With rSCAN, we obtain for a sheet of In4SeS3 (remark: doubtful: it includes the strain energy of another functional's geometry) a mixing enthalpy ΔH_mix with respect to InSe and InS in the same 2D structure of 2.588 meV atom⁻¹.